Relaxed structures from a DFT study of interstitial B at the 30° Shockley partial in Ge (Fd-3m)

They can include metastable forms and reference structures, such as a clean host or a free molecule. Learned potentials proposed many of the starting structures, and made any amorphous part.

The defect in the dipole's cell (BGe576, net moment 1 μB), relaxed in r2SCAN:
577
Lattice="21.4749 -19.7064 0.976 20.3655 19.7064 -0.8394 0 0 16.0607" pbc="T T T"
Ge 12.513 9.427 -0.333
Ge 28.778 10.23 -0.293
Ge 17.222 6.146 -0.16
Ge 26.494 6.958 -0.187
Ge 26.473 9.407 -0.199
Ge 14.851 10.247 -0.218
Ge 14.874 12.72 -0.199
Ge 17.276 3.687 -0.089
Ge 24.24 3.684 -0.068
Ge 24.187 6.138 -0.132
Ge 19.544 6.959 -0.131
Ge 19.524 9.417 -0.15
Ge 21.845 10.234 -0.146
Ge 21.854 12.692 -0.119
Ge 17.218 13.521 -0.129
Ge 24.169 13.511 -0.147
Ge 17.277 15.982 -0.055
Ge 24.208 15.968 -0.082
Ge 21.938 2.859 -0.043
Ge 19.618 16.809 -0.029
Ge 19.742 -0.419 0.096
Ge 15.198 0.403 0.078
Ge 22.04 0.403 0.077
Ge 19.887 -2.874 0.197
Ge 12.934 -0.433 0.156
Ge 12.97 -2.906 0.287
Ge 26.893 -2.859 0.279
Ge 29.332 -6.94 0.432
Ge 10.749 -6.311 0.455
Ge 31.665 -6.079 0.534
Ge 10.742 -3.903 0.457
Ge 31.671 -3.58 0.472
Ge 8.414 -7.04 0.576
Ge 6.144 -2.897 0.696
Ge 34.042 -2.824 0.883
Ge 6.21 -0.411 0.866
Ge 3.957 0.429 0.959
Ge 41.276 -0.423 1.092
Ge 38.983 0.417 1.142
Ge 4.237 2.887 1.197
Ge 6.605 3.688 1.279
Ge 34.257 -0.376 1.35
Ge 6.649 6.157 1.368
Ge 34.558 3.767 1.494
Ge 34.583 6.203 1.536
Ge 8.997 6.944 1.582
Ge 11.346 10.277 1.645
Ge 32.255 2.994 1.735
Ge 29.959 6.993 1.659
Ge 29.946 9.434 1.688
Ge 9.599 -0.657 1.793
Ge 11.434 2.81 1.756
Ge 13.753 3.672 1.836
Ge 13.71 6.139 1.751
Ge 27.664 6.154 1.811
Ge 16.039 6.962 1.829
Ge 16.028 9.427 1.804
Ge 25.313 10.226 1.817
Ge 25.313 12.676 1.842
Ge 18.454 2.863 1.945
Ge 25.414 2.867 1.94
Ge 27.706 3.702 1.874
Ge 20.71 6.138 1.887
Ge 23.023 6.956 1.875
Ge 23.001 9.41 1.859
Ge 18.359 10.237 1.853
Ge 18.377 12.698 1.879
Ge 20.704 13.516 1.897
Ge 23.081 16.805 1.949
Ge 30.09 -0.383 2.047
Ge 25.556 0.412 2.032
Ge 20.766 3.681 1.951
Ge 20.759 15.975 1.967
Ge 16.285 -0.422 2.139
Ge 23.255 -0.416 2.072
Ge 11.747 0.381 2.135
Ge 18.583 0.408 2.1
Ge 18.762 -16.819 2.185
Ge 21.086 -15.988 2.166
Ge 21.137 -13.529 2.243
Ge 21.069 -3.69 2.214
Ge 16.421 -2.878 2.228
Ge 23.382 -2.871 2.221
Ge 16.524 -12.69 2.302
Ge 23.464 -12.709 2.262
Ge 16.525 -10.24 2.329
Ge 23.481 -10.247 2.296
Ge 18.837 -9.421 2.291
Ge 25.81 -9.43 2.346
Ge 18.813 -6.967 2.28
Ge 25.8 -6.966 2.328
Ge 14.173 -6.17 2.345
Ge 21.126 -6.147 2.271
Ge 14.129 -3.715 2.292
Ge 28.089 -3.675 2.33
Ge 28.128 -6.141 2.411
Ge 9.583 -3.015 2.43
Ge 30.409 -2.811 2.41
Ge 32.246 0.642 2.383
Ge 30.493 -10.274 2.514
Ge 11.896 -9.467 2.452
Ge 11.882 -7.028 2.477
Ge 32.843 -6.941 2.577
Ge 7.257 -6.224 2.602
Ge 7.278 -3.784 2.649
Ge 35.193 -6.161 2.782
Ge 7.575 0.372 2.799
Ge 35.243 -3.695 2.863
Ge 37.613 -2.896 2.942
Ge 2.848 -0.428 2.956
Ge 0.572 0.418 3.004
Ge 37.897 -0.437 3.157
Ge 35.64 0.402 3.262
Ge 7.801 2.822 3.27
Ge 35.701 2.885 3.442
Ge 10.175 6.083 3.627
Ge 33.43 7.01 3.563
Ge 10.172 3.584 3.688
Ge 31.097 3.885 3.706
Ge 31.092 6.29 3.687
Ge 12.51 6.942 3.73
Ge 12.514 9.429 3.683
Ge 28.786 10.237 3.722
Ge 26.499 6.97 3.823
Ge 26.476 9.42 3.816
Ge 14.853 10.241 3.802
Ge 14.879 12.71 3.825
Ge 14.948 2.854 3.889
Ge 28.866 2.891 3.879
Ge 17.269 3.682 3.93
Ge 24.247 3.685 3.942
Ge 17.215 6.144 3.858
Ge 24.194 6.141 3.881
Ge 19.539 6.958 3.886
Ge 19.523 9.418 3.866
Ge 21.844 10.236 3.87
Ge 21.859 12.695 3.896
Ge 17.221 13.513 3.891
Ge 24.179 13.514 3.868
Ge 24.225 15.973 3.931
Ge 28.906 0.422 4.032
Ge 21.946 2.862 3.969
Ge 17.283 15.972 3.967
Ge 19.62 16.805 3.991
Ge 19.793 -0.414 4.096
Ge 26.64 -0.411 4.098
Ge 15.074 0.401 4.127
Ge 22.091 0.408 4.075
Ge 22.23 -16.817 4.16
Ge 17.638 -15.98 4.22
Ge 24.567 -15.986 4.189
Ge 17.595 -3.697 4.236
Ge 19.897 -2.87 4.21
Ge 12.766 -0.457 4.234
Ge 17.673 -13.523 4.287
Ge 24.623 -13.525 4.272
Ge 19.989 -12.702 4.261
Ge 26.962 -12.712 4.341
Ge 19.995 -10.243 4.295
Ge 15.368 -9.424 4.347
Ge 22.315 -9.426 4.301
Ge 15.346 -6.974 4.341
Ge 22.294 -6.967 4.289
Ge 17.652 -6.151 4.289
Ge 24.616 -6.152 4.319
Ge 24.561 -3.694 4.254
Ge 12.972 -2.905 4.309
Ge 26.875 -2.859 4.296
Ge 13.069 -10.266 4.429
Ge 26.987 -10.242 4.369
Ge 29.335 -6.942 4.446
Ge 29.326 -9.426 4.493
Ge 10.701 -6.177 4.481
Ge 31.674 -6.085 4.546
Ge 10.684 -3.714 4.49
Ge 31.688 -3.59 4.486
Ge 8.406 -7.023 4.594
Ge 6.187 -2.931 4.705
Ge 6.396 -0.462 4.822
Ge 34.084 -2.855 4.87
Ge 4.092 0.405 4.938
Ge 32.319 0.639 4.953
Ge 41.284 -0.431 5.136
Ge 34.469 -0.424 5.246
Ge 39.022 0.418 5.184
Ge 4.256 2.875 5.203
Ge 6.617 3.679 5.276
Ge 6.657 6.151 5.374
Ge 34.593 3.775 5.474
Ge 34.595 6.211 5.542
Ge 32.295 2.998 5.619
Ge 9.002 6.943 5.593
Ge 29.938 7.036 5.717
Ge 29.938 9.467 5.729
Ge 11.346 10.279 5.662
Ge 11.403 2.792 5.786
Ge 13.7 6.127 5.771
Ge 27.653 6.162 5.83
Ge 16.031 6.956 5.85
Ge 16.024 9.423 5.825
Ge 25.311 10.224 5.835
Ge 13.736 3.654 5.857
Ge 27.696 3.709 5.876
Ge 20.712 6.138 5.9
Ge 23.025 6.955 5.887
Ge 23 9.409 5.874
Ge 18.357 10.234 5.872
Ge 18.379 12.696 5.9
Ge 25.307 12.672 5.865
Ge 20.706 13.517 5.914
Ge 30.273 -0.355 5.976
Ge 18.46 2.864 5.956
Ge 25.405 2.87 5.962
Ge 20.77 3.682 5.963
Ge 20.762 15.976 5.985
Ge 23.087 16.808 5.962
Ge 16.325 -0.422 6.105
Ge 23.22 -0.419 6.121
Ge 18.615 0.409 6.082
Ge 25.508 0.415 6.097
Ge 18.777 -16.816 6.199
Ge 21.095 -15.981 6.185
Ge 21.066 -3.691 6.233
Ge 16.427 -2.878 6.235
Ge 23.377 -2.872 6.241
Ge 21.141 -13.523 6.261
Ge 16.535 -12.684 6.309
Ge 23.466 -12.699 6.28
Ge 16.529 -10.235 6.343
Ge 23.484 -10.238 6.313
Ge 18.84 -9.419 6.308
Ge 18.812 -6.965 6.3
Ge 25.808 -6.955 6.343
Ge 21.125 -6.147 6.29
Ge 14.136 -3.715 6.314
Ge 28.103 -3.652 6.34
Ge 11.574 0.355 6.258
Ge 11.897 -9.465 6.439
Ge 25.815 -9.422 6.364
Ge 11.887 -7.028 6.441
Ge 14.18 -6.169 6.353
Ge 28.14 -6.125 6.422
Ge 30.438 -2.795 6.416
Ge 30.495 -10.275 6.529
Ge 32.841 -6.938 6.598
Ge 7.25 -6.232 6.632
Ge 9.55 -3.004 6.582
Ge 7.256 -3.793 6.702
Ge 35.193 -6.162 6.802
Ge 35.245 -3.696 6.884
Ge 2.892 -0.424 6.938
Ge 7.391 0.411 6.924
Ge 37.612 -2.896 6.957
Ge 0.603 0.415 7.012
Ge 37.881 -0.436 7.167
Ge 9.528 -0.651 7.257
Ge 35.627 0.421 7.257
Ge 7.764 2.845 7.305
Ge 35.701 2.891 7.437
Ge 10.166 6.087 7.647
Ge 33.435 7.015 7.571
Ge 10.153 3.592 7.71
Ge 31.119 3.77 7.674
Ge 31.125 6.215 7.681
Ge 12.504 6.943 7.746
Ge 12.513 9.428 7.698
Ge 26.489 6.963 7.845
Ge 26.47 9.411 7.834
Ge 14.851 10.247 7.822
Ge 28.773 10.241 7.755
Ge 14.875 12.721 7.849
Ge 14.963 2.853 7.901
Ge 28.853 2.904 7.889
Ge 17.277 3.688 7.943
Ge 17.222 6.147 7.872
Ge 24.184 6.139 7.9
Ge 19.544 6.959 7.901
Ge 19.524 9.418 7.884
Ge 21.845 10.234 7.887
Ge 21.853 12.692 7.916
Ge 17.219 13.52 7.909
Ge 24.169 13.512 7.887
Ge 29.035 0.451 7.99
Ge 21.937 2.859 7.986
Ge 24.238 3.686 7.961
Ge 17.277 15.981 7.989
Ge 24.206 15.969 7.953
Ge 19.618 16.809 8.009
Ge 19.748 -0.417 8.127
Ge 26.73 -0.407 8.096
Ge 15.198 0.404 8.107
Ge 22.047 0.404 8.11
Ge 22.237 -16.818 8.175
Ge 17.642 -15.982 8.229
Ge 24.575 -15.99 8.197
Ge 19.89 -2.872 8.228
Ge 12.934 -0.432 8.186
Ge 17.672 -13.525 8.3
Ge 24.627 -13.527 8.282
Ge 19.988 -12.702 8.278
Ge 19.997 -10.244 8.31
Ge 22.317 -9.424 8.317
Ge 22.299 -6.965 8.304
Ge 17.641 -6.15 8.306
Ge 24.622 -6.147 8.334
Ge 17.587 -3.694 8.253
Ge 24.568 -3.688 8.269
Ge 12.97 -2.904 8.318
Ge 26.889 -2.858 8.311
Ge 26.968 -12.72 8.352
Ge 13.054 -10.245 8.444
Ge 26.99 -10.246 8.382
Ge 15.364 -9.429 8.362
Ge 15.336 -6.978 8.359
Ge 29.327 -9.424 8.507
Ge 29.334 -6.936 8.461
Ge 10.748 -6.308 8.489
Ge 10.741 -3.9 8.489
Ge 31.683 -3.571 8.503
Ge 8.412 -7.032 8.617
Ge 31.67 -6.074 8.566
Ge 32.232 0.566 8.639
Ge 6.143 -2.899 8.731
Ge 34.075 -2.836 8.882
Ge 6.204 -0.412 8.906
Ge 3.948 0.427 9.005
Ge 34.453 -0.39 9.249
Ge 41.276 -0.424 9.155
Ge 38.982 0.412 9.219
Ge 4.234 2.886 9.232
Ge 6.603 3.688 9.312
Ge 6.648 6.157 9.4
Ge 34.601 3.736 9.491
Ge 34.583 6.183 9.55
Ge 8.997 6.945 9.613
Ge 32.291 2.97 9.683
Ge 29.957 6.99 9.714
Ge 29.946 9.433 9.736
Ge 11.346 10.277 9.676
Ge 9.6 -0.656 9.824
Ge 11.434 2.81 9.786
Ge 13.71 6.139 9.781
Ge 27.658 6.155 9.842
Ge 16.027 9.428 9.841
Ge 13.753 3.672 9.866
Ge 27.695 3.704 9.904
Ge 20.71 6.137 9.919
Ge 16.038 6.963 9.863
Ge 23.023 6.955 9.908
Ge 23.001 9.409 9.892
Ge 18.357 10.239 9.888
Ge 25.312 10.225 9.852
Ge 18.374 12.7 9.918
Ge 25.314 12.675 9.875
Ge 20.701 13.518 9.933
Ge 18.456 2.862 9.975
Ge 25.406 2.865 9.972
Ge 20.768 3.68 9.982
Ge 20.753 15.976 10.006
Ge 23.076 16.805 9.986
Ge 23.248 -0.419 10.116
Ge 30.111 -0.381 10.128
Ge 18.585 0.407 10.13
Ge 25.546 0.411 10.089
Ge 18.765 -16.821 10.217
Ge 21.089 -15.989 10.2
Ge 21.068 -3.693 10.246
Ge 16.286 -0.422 10.169
Ge 11.748 0.382 10.165
Ge 21.138 -13.529 10.276
Ge 16.525 -12.701 10.324
Ge 23.465 -12.708 10.294
Ge 23.483 -10.245 10.328
Ge 18.835 -9.426 10.321
Ge 18.812 -6.97 10.311
Ge 21.125 -6.149 10.303
Ge 14.129 -3.716 10.323
Ge 16.421 -2.879 10.259
Ge 23.381 -2.873 10.256
Ge 16.523 -10.248 10.357
Ge 25.813 -9.427 10.378
Ge 25.804 -6.961 10.359
Ge 14.173 -6.171 10.377
Ge 28.134 -6.133 10.441
Ge 28.095 -3.661 10.363
Ge 30.492 -10.273 10.546
Ge 11.896 -9.47 10.485
Ge 11.882 -7.03 10.509
Ge 9.583 -3.014 10.463
Ge 30.433 -2.823 10.459
Ge 32.84 -6.941 10.61
Ge 7.256 -6.223 10.642
Ge 7.278 -3.783 10.684
Ge 35.181 -6.138 10.821
Ge 7.578 0.373 10.83
Ge 35.218 -3.66 10.92
Ge 37.591 -2.887 10.978
Ge 2.832 -0.428 11.006
Ge 0.549 0.416 11.068
Ge 37.785 -0.422 11.211
Ge 32.192 0.733 11.174
Ge 7.801 2.823 11.301
Ge 35.489 0.416 11.372
Ge 35.678 2.89 11.486
Ge 33.434 6.98 11.586
Ge 10.172 3.585 11.718
Ge 10.175 6.083 11.657
Ge 31.118 6.196 11.701
Ge 12.513 9.429 11.714
Ge 31.111 3.755 11.781
Ge 12.51 6.943 11.76
Ge 26.477 9.415 11.848
Ge 28.789 10.229 11.765
Ge 14.848 10.25 11.834
Ge 14.948 2.854 11.919
Ge 28.837 2.878 11.912
Ge 17.215 6.141 11.888
Ge 24.194 6.138 11.914
Ge 19.538 6.956 11.917
Ge 26.501 6.964 11.86
Ge 19.523 9.416 11.897
Ge 21.844 10.235 11.901
Ge 14.868 12.725 11.86
Ge 21.859 12.694 11.928
Ge 17.21 13.525 11.926
Ge 24.178 13.513 11.899
Ge 21.945 2.86 12.001
Ge 17.27 3.68 11.96
Ge 24.248 3.683 11.978
Ge 17.262 15.987 12.006
Ge 24.226 15.972 11.962
Ge 19.601 16.808 12.026
Ge 19.788 -0.418 12.13
Ge 26.65 -0.418 12.147
Ge 22.084 0.405 12.114
Ge 28.922 0.427 12.142
Ge 22.22 -16.818 12.2
Ge 17.628 -15.99 12.249
Ge 24.56 -15.987 12.224
Ge 19.894 -2.874 12.242
Ge 15.073 0.4 12.156
Ge 17.663 -13.533 12.318
Ge 24.619 -13.526 12.305
Ge 19.98 -12.707 12.293
Ge 19.991 -10.248 12.326
Ge 22.312 -9.428 12.332
Ge 22.294 -6.969 12.32
Ge 17.648 -6.157 12.319
Ge 17.592 -3.702 12.266
Ge 24.563 -3.695 12.287
Ge 12.972 -2.907 12.34
Ge 26.88 -2.862 12.335
Ge 12.767 -0.458 12.263
Ge 26.959 -12.714 12.373
Ge 26.985 -10.243 12.4
Ge 15.363 -9.438 12.376
Ge 15.343 -6.985 12.371
Ge 24.617 -6.153 12.351
Ge 13.066 -10.289 12.455
Ge 29.323 -9.429 12.524
Ge 29.331 -6.945 12.478
Ge 10.701 -6.18 12.513
Ge 10.685 -3.716 12.52
Ge 31.68 -3.61 12.538
Ge 8.408 -7.029 12.631
Ge 31.666 -6.098 12.58
Ge 6.186 -2.929 12.737
Ge 34.026 -2.779 12.914
Ge 6.401 -0.461 12.852
Ge 4.099 0.406 12.968
Ge 41.207 -0.425 13.187
Ge 4.256 2.876 13.234
Ge 34.117 -0.296 13.332
Ge 38.913 0.416 13.252
B 32.22 0.666 13.274
Ge 6.617 3.679 13.306
Ge 6.657 6.151 13.404
Ge 34.533 3.725 13.516
Ge 34.564 6.169 13.579
Ge 9.002 6.942 13.623
Ge 32.286 2.753 13.677
Ge 29.966 6.967 13.748
Ge 11.345 10.276 13.693
Ge 11.404 2.792 13.816
Ge 13.7 6.127 13.801
Ge 29.952 9.416 13.753
Ge 13.736 3.654 13.886
Ge 27.699 3.697 13.928
Ge 20.712 6.137 13.93
Ge 27.659 6.147 13.861
Ge 16.031 6.955 13.877
Ge 23.025 6.954 13.919
Ge 16.024 9.422 13.851
Ge 23 9.407 13.904
Ge 18.356 10.235 13.9
Ge 25.312 10.221 13.866
Ge 18.377 12.697 13.925
Ge 25.309 12.67 13.894
Ge 20.705 13.517 13.942
Ge 30.444 -0.254 14.007
Ge 18.46 2.862 13.987
Ge 25.406 2.863 13.997
Ge 20.77 3.681 13.995
Ge 20.76 15.977 14.01
Ge 23.086 16.807 13.989
Ge 16.321 -0.424 14.135
Ge 18.609 0.407 14.113
Ge 25.508 0.409 14.14
Ge 18.747 -16.818 14.244
Ge 21.075 -15.985 14.22
Ge 23.219 -0.422 14.155
Ge 21.132 -13.526 14.293
Ge 16.51 -12.713 14.341
Ge 23.46 -12.7 14.311
Ge 23.484 -10.236 14.343
Ge 18.828 -9.432 14.338
Ge 18.806 -6.975 14.33
Ge 21.12 -6.154 14.32
Ge 14.134 -3.721 14.343
Ge 21.063 -3.696 14.263
Ge 16.425 -2.881 14.265
Ge 23.374 -2.876 14.272
Ge 11.577 0.355 14.288
Ge 16.515 -10.258 14.374
Ge 25.817 -9.416 14.395
Ge 25.817 -6.946 14.375
Ge 14.177 -6.177 14.383
Ge 28.132 -3.626 14.375
Ge 30.464 -2.727 14.448
Ge 11.898 -9.481 14.466
Ge 11.887 -7.041 14.468
Ge 28.151 -6.107 14.454
Ge 30.494 -10.277 14.56
Ge 32.836 -6.943 14.63
Ge 9.551 -3.004 14.611
Ge 7.249 -6.23 14.661
Ge 7.257 -3.792 14.731
Ge 35.175 -6.132 14.83
Ge 35.207 -3.654 14.916
Ge 7.4 0.412 14.95
Ge 37.576 -2.881 14.996
Ge 2.891 -0.424 14.956
Ge 0.6 0.416 15.024
Ge 37.696 -0.41 15.235
Ge 9.534 -0.651 15.285
Ge 7.768 2.846 15.333
Ge 35.381 0.453 15.362
Ge 35.651 2.91 15.505
Ge 33.426 7 15.608
Ge 10.155 3.592 15.74
Ge 31.167 3.659 15.721
Ge 10.167 6.088 15.677
Ge 31.144 6.126 15.718
Ge 12.505 6.943 15.777
Ge 14.962 2.853 15.931
Ge 28.87 2.885 15.931
Ge 29.089 0.439 15.991
Ge 26.777 -0.408 16.109
Ge 22.233 -16.818 16.203
Ge 24.572 -15.989 16.225
Ge 17.609 -15.985 16.273
Ge 17.657 -13.529 16.337
Ge 24.626 -13.527 16.311
Ge 19.976 -12.706 16.309
Ge 19.993 -10.247 16.341
Ge 22.313 -9.425 16.347
Ge 22.299 -6.966 16.333
Ge 17.638 -6.154 16.336
Ge 17.585 -3.697 16.283
Ge 24.57 -3.687 16.297
Ge 26.966 -12.72 16.381
Ge 26.989 -10.247 16.412
Ge 15.358 -9.438 16.393
Ge 15.333 -6.985 16.388
Ge 24.622 -6.147 16.364
Ge 13.049 -10.258 16.474
Ge 29.325 -9.426 16.537
